Q: What does PBEsol ΔSCF on r2SCAN geometries give for the point defect As_O in baddeleyite-type hafnium dioxide (charge -1, on the O site with 3 Hf at 2.04 to 2.14 Å, atom: O with 3 Hf at 2.08 to 2.18 Å and 1 O at 2.64 Å, 2.7 Å from the defect) (remark: such values missed their lab check)?
A: The O 1s core-level shift relative to the same site in the perfect crystal is -0.67 eV and the O 1s BE shift referenced to the mean over O sites in the pristine host is -0.91 eV.

Task: estimate the r2SCAN+rVV10 result for scandium-doped GaN, hexagonal BN-like polymorph with planarity enforced, 8.33% cation-site doping (clamped to the wurtzite phase's (0001) plane at 0% biaxial strain, one quasi-random Ga44Sc4N48 cell) (remark: the same calculation in HSE06 missed its lab check).
Answer: theoretical VBM–CBM gap (counting any defect levels) 2.4 eV

Q: What does ωB97M-V//ωB97X-D3(BJ) give for the gas-phase dissociation HfCpH3 → HfH3 + Cp (remark: not checked against measurements)?
A: The ΔE_diss(0 K) is 4.99 eV.

Q: What does RPBE//r2SCAN+rVV10 give for the reaction Al* + 3 F* + CF3COOH(g) → Al vacancy + AlF2(CF3COO)(g) + HF(g) at a top Al atom (originally bonded to 3 O and 3 F) on fluorinated α-Al2O3(0001), with 15.3 F per nm² (1.37 nm² cell) (remark: r2SCAN+rVV10 missed its lab check on which materials etch)?
A: The energy of the overall reaction per atom removed is 2.37 eV.

Q: What does CCSD(T)//ωB97X-D3(BJ) give for the gas-phase dissociative ionization e⁻ + Sn(OEt) → Sn + OEt⁺ (rearranged) + 2 e⁻ (remark: not checked against measurements; an atom's spin-orbit lowering may be too small)?
A: The thermochemical threshold at 0 K is 9.50 eV.

Task: estimate the RPBE//rev-vdW-DF2 result for breakdown of SiF₂N(CH₃)₂ already adsorbed on Ni/Si-terminated NiSi(111) into N(CH₃)₂* and SiF₂* (remark: not checked against measurements).
Answer: reaction energy for separately adsorbed reactants and products -0.02 eV

Task: estimate the HSE06 on r2SCAN+rVV10 geometries result for tetragonal HfO₂:Te (P42/nmc, Te at 12.5% of cations) (stress-free, one quasi-random Hf28Te4O64 cell) (remark: not checked against measurements; the tetragonal cell is distorted, and is tetragonal only on average).
Answer: HOMO energy relative to the polar Pca2_1 phase, anion-aligned -0.43 eV and CBM relative to the polar Pca21 phase's CBM, anion-aligned -0.09 eV

Task: estimate the B2GP-PLYP-D3(BJ)//ωB97X-D3(BJ) result for the gas-phase ion-pair formation e⁻ + Sn(allyl)Cl3 → SnCl3⁻ + allyl⁺ + e⁻ (remark: not checked against measurements).
Answer: thermochemical threshold at 0 K 6.12 eV

Task: estimate the ωB97X-D3(BJ) result for gaseous GaHCl⁺ (singlet, cation of: chlorohydridogallium).
Answer: gallium–hydrogen distance 1.513 Å, gallium–chlorine distance 2.020 Å and chlorine–gallium–hydrogen angle 180 °

Task: estimate the transition-state theory on ωB97M-V//r2SCAN+rVV10 result for the reaction O-H* + Hf(MeCp)2Me(OMe) → O-Hf(MeCp)2(OMe)* + CH4 (Hf(MeCp)2Me(OMe) = methoxo(methyl)bis(methylcyclopentadienyl)hafnium) at a full inhibitor layer of acetic acid (bound by AcOH + OH* → C2H3O2* + H2O; 3.4 per nm²) on amorphous SiO₂ with 4.1×10¹⁴ OH/cm² (1.45 nm² cell, gas at 10 Pa) (remark: not checked against measurements; a spectator ligand has slipped on or left its metal; one patch of a glass that a learned potential made; the slab has a lower form; with estimated vibrations).
Answer: log10 of the net rate per site in s⁻¹ at 150 °C, ignoring competing reactions -13.7, log10 of the net rate per site in s⁻¹ at 250 °C, ignoring competing reactions -11.7 and log10 of the net rate per site in s⁻¹ at 350 °C, ignoring competing reactions -10.4

Q: What does ωB97M-V//ωB97X-D3(BJ) give for the dissociative (e,2e) reaction of gas-phase SiCl₃(OCH₂CF₃) leading to neutral SiCl₂(OCH₂CF₃) and the Cl⁺ ion (remark: not checked against measurements)?
A: The thermochemical threshold at 0 K is 17.84 eV.

Task: estimate the G0W0 from r2SCAN + r2SCAN+rVV10 relaxation energies result for the point defect Znᵢ in α-germanium(II) selenide (remark: a lower state may be missing; not converged with the cell's size; not checked against measurements).
Answer: E(0/2+) - E_VBM 0.76 eV

Q: What does B3LYP-D4/C-PCM give for the first intermediate in the aqueous cleavage of the Si-N bond of Si(OH)3-NHSi(OH)3 (a cluster model of silicon nitride) by F⁻ (3 further explicit waters, etchant at 1 mol/L, associative path; at this point: adduct)?
A: The Si-N bond distance (bond to the leaving group) is 1.745 Å, the Si–F bond distance (new bond) is 1.812 Å and the angle between the newly formed bond and the leaving-group bond is 88 °.

Q: What does HSE06 give for the point defect Cr_Si in β-trisilicon tetranitride (charge -2, spin 2, about Cs symmetry, nucleus: Si with 4 N at 1.66 to 1.75 Å, 3.11 Å from the atom with the most spin, mean of 2 alike)?
A: The Voronoi spin population of the atom is 0.015 electrons, the s-projected spin magnetization within the atom's PAW sphere is 0.004 electrons, the p contribution to the site's PAW-sphere spin magnetisation is 0.004 electrons and the atomic d spin population ρ_d (PAW sphere) is 0.004 electrons.

Q: What does r2SCAN+rVV10 give for one He atom in amorphous-phase HfSiO₄ (at one cell's bottleneck, in a ring of 2 Hf, 4 Si and 6 O atoms, centred 1.93 Å from the nearest atom of the undisturbed glass, closest contact He to O 2.18 Å, at the transition state) (remark: a learned potential made the glass)?
A: The Bader charge on He is -0.02 e, the Δr_max of the host atoms is 0.26 Å and the ΔE_strain of the amorphous host is 0.13 eV.

Task: estimate the r2SCAN-D4//ωB97X-D3(BJ) result for electron-impact dissociative attachment of MgClBr gas forming MgCl and Br⁻ (remark: not checked against measurements).
Answer: thermochemical threshold at 0 K 0.76 eV

Q: What does r2SCAN give for Ga2O3 (C2/m) (β-gallia-type structure, axes b < c < a, β = 104°, in biaxial tension in (010), equal strains in the plane, free along its normal) (remark: past the first instability in r2SCAN)?
A: The normal stress σ along the in-plane [100] direction at the highest point of the stress-strain curve (σ > 0 in tension) is 15.1 GPa, the in-plane normal stress component orthogonal to [100] at the stress maximum (positive if tensile) is 30.8 GPa, the shortest Ga–O bond length at peak stress among bonds present in the unstrained crystal is 1.84 Å and the length of the longest original Ga–O bond at the stress maximum is 2.43 Å.

Task: estimate the RPBE result for P at the coincidence interface of Mo(110) with Ta-terminated WC-type TaN(0001) (one solute atom per 1.05 nm², matched at 15:14 surface cells, rotated by 0.4°, TaN strained by 1.4% and -0.7%) (remark: the same calculation in r2SCAN missed its lab check; an idealized interface, with no sites tried inside the TaN).
Answer: solute-induced change in the work of separation per solute atom in the Rice-Wang model, solute on the TaN side after fracture (negative = embrittling) -2.05 eV

Q: What does LC-ωPBE-D3(BJ)/SMD//B3LYP-D4 give for the aqueous cleavage of the Ge-H bond of GeH(GeH3)2-H (a cluster model of germanium) by F⁻ (2 further explicit waters, etchant at 1 mol/L, direct path with no adduct) (remark: this method missed its lab check; the change with temperature is unreliable; ωB97M-V's barriers for Ge and SiGe are far above those from measured etch rates)?
A: The log10 of the Eyring rate constant per bond (s⁻¹) at 80 °C and 1 M etchant is -13.9.

Task: estimate the r2SCAN+rVV10 result for pseudomorphic Ti on Al(111) (2 monolayers).
Answer: vacuum level relative to the Fermi level 4.17 eV, minimum first-layer–substrate Al distance 2.83 Å, absolute value of the Hirshfeld-projected spin moment per atom, top layer 1.31 μ_B and ε_d − E_F (top layer) 1.24 eV

Q: What does rev-vdW-DF2 give for CCHCHCHCC on Mo(111) (remark: this method missed its lab check)?
A: The E_form using CH₄ gas and H₂ gas as references is 4.67 eV.

Task: estimate the LAK on r2SCAN geometries result for an O atom (bonded to 2 In and 2 Zn; 3.36 Å from the defect) at an O vacancy holding one H (charge -1; as H on metal; the missing O was bonded to 1 In, 1 Ga and 2 Zn; nearest metals Zn at 1.9 Å, Ga at 1.9 Å, Zn at 2.4 Å, In at 3.2 Å and Ga at 3.4 Å) in amorphous multicomponent oxide with In, Ga and Zn cations in a mole ratio of 3:1:2 (remark: such values missed their lab check; a learned potential made the glass; it may ionize in a larger cell; metals trap two of the electrons, and in HSE06 such forms are almost never as stable as charge +1).
Answer: ¹⁷O quadrupole coupling C_Q (eQV_zz/h) -1.34 MHz

Task: estimate the ωB97M(2) with measured sublimation enthalpies and rev-vdW-DF2's formation energy of the solid result for the reaction Rh(acac)(CO)2(g) + 1/2 [AlCl3]2(g) + 2 H2(g) → RhAl(s) + CH3CCC(CH3)O(g) + 2 CO(g) + 3 HCl(g) + H2O(g) (acac: acetylacetonate) (remark: the same calculation in ωB97M-V missed its lab check).
Answer: ΔH(298 K) of reaction 4.09 eV

Q: What does RPBE on rescaled PBEsol geometries give for adsorbed atomic O on the (111) surface of Cu (copper) (Fm3̄m) (unreconstructed, with the A step (close-packed, with a square microfacet), on the vicinal (557) surface with terraces 12.4 Å wide, one O per 7.6 Å of step, with O at the step, bonded to 2 Cu of the step's edge and 2 Cu of the step's foot) (remark: not checked against measurements)?
A: The energy relative to the most stable terrace site is -0.07 eV.